Al(Me-amd)I adsorbed on Al/Ni-terminated NiAl(110) (Me-amd: N,N'-dimethylacetamidinate) was studied in rev-vdW-DF2, where its C–C bond length in the adsorbate equals 1.49 Å and its internal Al-I bond length of the adsorbate equals 2.57 Å.
SiI2N(C(CH3)(NCH3))(CH3) on Co/Si-terminated CoSi(100) was studied in rev-vdW-DF2, where its C–C bond length in the adsorbate equals 1.50 Å, its internal N-Si bond length of the adsorbate equals 1.94 Å and its longest Si-I bond length in the adsorbate equals 2.78 Å.
Ti(N(CH3)2)2Cp adsorbed on Si-terminated C54-TiSi2(111) was studied in rev-vdW-DF2, where its C–C bond length in the adsorbate equals 1.42 Å.
Ti(C2H5)(CH3)Cl2* on γ-TiAl(110) with Al termination was studied in rev-vdW-DF2, where its C–C bond length in the adsorbate equals 1.54 Å and its longest Ti-Cl bond length in the adsorbate equals 2.48 Å.
Within rev-vdW-DF2, MoO2(C2H5)Br_ads on molybdenum (110) is found to have a C–C bond length in the adsorbate of 1.53 Å, an internal C-H bond length of the adsorbate of 1.14 Å and a longest Mo-O bond length in the adsorbate of 2.27 Å.